SbAsTe₃ (space group No. 12)
functional: PET-OMAD-S+D3(BJ) (machine-learned potential)
lowest zone-center optical phonon frequency (negative if imaginary): 38.59 cm⁻¹

C₄H₁₄Cl₂CoN₂O₆ (space group No. 14)
functional: r²SCAN
lowest zone-center optical phonon frequency (negative if imaginary): 48.35 cm⁻¹

C8H12O4 (space group P-1)
functional: HSE06+D3(BJ)
lowest zone-center optical phonon frequency (negative if imaginary): 76.56 cm⁻¹

GeH₃Cl (space group No. 36)
functional: LDA
lowest zone-center optical phonon frequency (negative if imaginary): 60.08 cm⁻¹

AgRhSe₂ (space group No. 166)
functional: MACE-MPA-0 (machine-learned potential)
lowest zone-center optical phonon frequency (negative if imaginary): 37.55 cm⁻¹

Ta₆WPd (space group No. 139)
functional: GGA-PBEsol
lowest zone-center optical phonon frequency (negative if imaginary): 115.2 cm⁻¹

CdCr2VO6 (space group R3)
functional: SevenNet-0 (machine-learned potential)
lowest zone-center optical phonon frequency (negative if imaginary): 88.56 cm⁻¹

ZrRhAgSn (space group No. 216)
functional: MACE-MPA-0 (machine-learned potential)
lowest zone-center optical phonon frequency (negative if imaginary): 76.78 cm⁻¹

KCuH₃ (space group No. 194)
functional: HSE
lowest zone-center optical phonon frequency (negative if imaginary): 75.37 cm⁻¹

LiRhSi₂ (space group No. 129)
functional: SevenNet-l3i5 (machine-learned potential)
lowest zone-center optical phonon frequency (negative if imaginary): 84.17 cm⁻¹

Ti₃MoZn₂ (space group No. 65)
functional: GGA-PBEsol
lowest zone-center optical phonon frequency (negative if imaginary): 69.81 cm⁻¹

orthorhombic In₂W₃O₁₂, under biaxial strain of +3% in the (001) plane
functional: GGA-PBEsol
lowest zone-center optical phonon frequency (negative if imaginary): 34.45 cm⁻¹

Cr₆WSi (space group No. 200)
functional: SevenNet-0 (machine-learned potential)
lowest zone-center optical phonon frequency (negative if imaginary): 105.6 cm⁻¹

Ag₂CdSTe (space group No. 156)
functional: r²SCAN
lowest zone-center optical phonon frequency (negative if imaginary): 30.78 cm⁻¹

Sr₂ScTaO₆ (space group No. 123)
functional: SevenNet-0 (machine-learned potential)
lowest zone-center optical phonon frequency (negative if imaginary): -69.42 cm⁻¹

Mn₄Co₃Pt (space group No. 123)
functional: r²SCAN
lowest zone-center optical phonon frequency (negative if imaginary): 89.89 cm⁻¹

C₄H₃BrN₂ (space group No. 14)
functional: PET-MAD-S 1.6+D3(BJ) (machine-learned potential)
lowest zone-center optical phonon frequency (negative if imaginary): 20.07 cm⁻¹

Ge₆Si₅C₃ (space group No. 8)
functional: PET-OMAD-S (machine-learned potential)
lowest zone-center optical phonon frequency (negative if imaginary): 69.50 cm⁻¹

MgLuNi4 (space group F-43m)
functional: PET-OMat-S (machine-learned potential)
lowest zone-center optical phonon frequency (negative if imaginary): 130.4 cm⁻¹

In4P2BiSb (space group Pmm2)
functional: PET-OMat-S (machine-learned potential)
lowest zone-center optical phonon frequency (negative if imaginary): 32.29 cm⁻¹

Ta₄Mo₃Ir (space group No. 47)
functional: PET-MAD-S 1.6 (machine-learned potential)
lowest zone-center optical phonon frequency (negative if imaginary): 79.82 cm⁻¹

WPt4Ir3 (space group I4/mmm)
functional: PET-OMat-S (machine-learned potential)
lowest zone-center optical phonon frequency (negative if imaginary): 78.49 cm⁻¹

TaVW₆ (space group No. 65)
functional: GGA-PBEsol
lowest zone-center optical phonon frequency (negative if imaginary): 139.4 cm⁻¹

Ba₄CuAuSb₂ (space group No. 123)
functional: PET-OMat-S (machine-learned potential)
lowest zone-center optical phonon frequency (negative if imaginary): 32.88 cm⁻¹